Simulation summary

compound  space group  case  functional  remark  result  measured
ZrSn2PtTe8  C2/m  -  r2SCAN  -  crystal density 6.563 g/cm³; average nearest-neighbor distance ⟨dNN⟩ 2.807 angstrom; a 14.20 angstrom; b-axis length 8.377 angstrom; lattice parameter c 7.850 angstrom; cell angle beta (conventional cell) 123.1 degrees  -
cubic perovskite CsCdF3  Pm-3m  +3.6% uniaxial strain along [001]  r2SCAN  -  crystal density 5.452 g/cm³; average nearest-neighbor distance ⟨dNN⟩ 2.429 angstrom; shortest Cd–neighbor distance in the first coordination shell 2.225 angstrom; longest Cd–X distance (X = first-shell neighbor) 2.325 angstrom; average transverse strain -0.830 %  unstrained CsCdF3 (perovskite (cubic), Pm-3m): density = 5.639 g/cm³ (298 K, X-ray)
Rb2PbCl6  Fm-3m  -  PBEsol  -  crystal density 3.704 g/cm³; average nearest-neighbor distance ⟨dNN⟩ 2.772 angstrom; a 10.19 angstrom; average of the 6 shortest interatomic distances from the Pb site 2.534 angstrom  a = 10.22 Å (K2PtCl6 type (J1_1))
Zr2Ta2WRe  C2/m  -  PBEsol  -  crystal density 13.58 g/cm³; average nearest-neighbor distance ⟨dNN⟩ 2.818 angstrom; a 9.203 angstrom; b-axis length 5.529 angstrom; lattice parameter c 5.308 angstrom; cell angle beta (conventional cell) 124.1 degrees  -
CdGeO2  P4/nmm  -  r²SCAN+rVV10  -  crystal density 6.309 g/cm³; average nearest-neighbor distance ⟨dNN⟩ 2.166 angstrom; a 3.905 angstrom; lattice parameter c 7.493 angstrom; average of the 4 shortest interatomic distances from the Ge site 2.158 angstrom  -
Ni2PCl  P4mm  -  rev-vdW-DF2  -  crystal density 4.688 g/cm³; average nearest-neighbor distance ⟨dNN⟩ 2.259 angstrom; a 3.486 angstrom; lattice parameter c 5.356 angstrom; average of the 4 shortest interatomic distances from the Ni site 2.316 angstrom  -
CdSnO2  P4/nmm  -  rVV10  -  crystal density 6.383 g/cm³; average nearest-neighbor distance ⟨dNN⟩ 2.262 angstrom; a 4.105 angstrom; lattice parameter c 8.125 angstrom; average of the 4 shortest interatomic distances from the Cd site 2.243 angstrom  -
Y2Sc3InAs6  Cm  -  PBE  -  crystal density 5.352 g/cm³; average nearest-neighbor distance ⟨dNN⟩ 2.789 angstrom; a 17.49 angstrom; b-axis length 3.999 angstrom; lattice parameter c 7.988 angstrom; cell angle beta (conventional cell) 103.1 degrees  -
SnGeO2  P4mm  -  r²SCAN+rVV10  -  crystal density 6.047 g/cm³; average nearest-neighbor distance ⟨dNN⟩ 2.110 angstrom  -
SrCaNb2O6  P4/mmm  -  r2SCAN  -  crystal density 5.247 g/cm³; average nearest-neighbor distance ⟨dNN⟩ 2.168 angstrom; a 4.020 angstrom; lattice parameter c 8.018 angstrom; average of the 6 shortest interatomic distances from the Nb site 2.008 angstrom  -
KHg4As3  P4/mmm  -  PBE  -  crystal density 8.182 g/cm³; average nearest-neighbor distance ⟨dNN⟩ 2.885 angstrom; average of the 16 shortest interatomic distances from the K site 3.741 angstrom  -
CdMg  P-6m2  -  PBEsol  -  crystal density 5.397 g/cm³; average nearest-neighbor distance ⟨dNN⟩ 3.000 angstrom; a 3.208 angstrom; lattice parameter c 4.719 angstrom; average of the 12 shortest interatomic distances from the Mg site 3.104 angstrom  -
SnZn2SeTe2  P3m1  -  rev-vdW-DF2  -  crystal density 6.562 g/cm³; average nearest-neighbor distance ⟨dNN⟩ 2.842 angstrom; a 4.111 angstrom; lattice parameter c 10.09 angstrom; mean radius of the first coordination shell around the zinc site 2.828 angstrom  -
fluorite-type CoSi2  Fm-3m  +1% biaxial strain in the (001) plane  LDA  -  crystal density 5.132 g/cm³; average nearest-neighbor distance ⟨dNN⟩ 2.296 angstrom; shortest Co–neighbor distance in the first coordination shell 2.296 angstrom; longest Co–X distance (X = first-shell neighbor) 2.296 angstrom; εzz (z normal to the (001) plane) -1.119 %  unstrained CoSi2 (cubic, Fm-3m): density = 4.95 g/cm³
WZrSe4  P-6m2  -  PBE+D3(BJ)  -  crystal density 7.471 g/cm³; average nearest-neighbor distance ⟨dNN⟩ 2.611 angstrom; a 3.455 angstrom; lattice parameter c 12.71 angstrom; average of the 6 shortest interatomic distances from the Zr site 2.652 angstrom  -
Be2TaVC2  P-6m2  -  PBEsol  -  crystal density 8.919 g/cm³; average nearest-neighbor distance ⟨dNN⟩ 1.960 angstrom; a 3.069 angstrom; lattice parameter c 6.253 angstrom; average of the 3 shortest interatomic distances from the C site 1.775 angstrom  -
Pb2HfZrO6  P4/mmm  -  PBEsol  -  crystal density 9.227 g/cm³; average nearest-neighbor distance ⟨dNN⟩ 2.228 angstrom; a 4.125 angstrom; lattice parameter c 8.252 angstrom; average of the 6 shortest interatomic distances from the Zr site 2.067 angstrom  -
GeNbCSn  Pmm2  -  PBE  -  crystal density 5.916 g/cm³; average nearest-neighbor distance ⟨dNN⟩ 2.239 angstrom; a 3.554 angstrom; b-axis length 3.781 angstrom; lattice parameter c 6.188 angstrom; average of the 2 shortest interatomic distances from the Nb site 2.054 angstrom  -
TiMoN2  Pmma  -  PBEsol  -  crystal density 7.414 g/cm³; average nearest-neighbor distance ⟨dNN⟩ 2.137 angstrom  -
In4GaAs5  R3m  -  PBEsol  -  crystal density 5.537 g/cm³; average nearest-neighbor distance ⟨dNN⟩ 2.578 angstrom; a 4.247 angstrom; lattice parameter c 52.06 angstrom; average of the 4 shortest interatomic distances from the As site 2.602 angstrom  -
CoRu  R-3m  -  PBEsol  not the ground state  crystal density 11.21 g/cm³; average nearest-neighbor distance ⟨dNN⟩ 2.541 angstrom; a 2.579 angstrom; lattice parameter c 12.35 angstrom; average of the 12 shortest interatomic distances from the Ru site 2.560 angstrom  -
1T-PtTe2  -  -  PBE+D3(BJ)  -  crystal density 10.39 g/cm³; average nearest-neighbor distance ⟨dNN⟩ 2.700 angstrom; a 4.044 angstrom; lattice parameter c 5.080 angstrom; average of the 3 shortest interatomic distances from the Te site 2.700 angstrom  density = 9.8 g/cm³ (CdI2 type, single crystal, slightly Pt-deficient, trace S, hydrostatic weighing), a = 4.018, c = 5.212 Å (CdI2 type)
Pb2BeS2Se  P3m1  -  PBEsol  -  crystal density 6.835 g/cm³; average nearest-neighbor distance ⟨dNN⟩ 2.582 angstrom; a 3.828 angstrom; lattice parameter c 10.85 angstrom; average of the 6 shortest interatomic distances from the Be site 2.651 angstrom  -
InAuO  P4/mmm  -  PBEsol  -  crystal density 10.61 g/cm³  -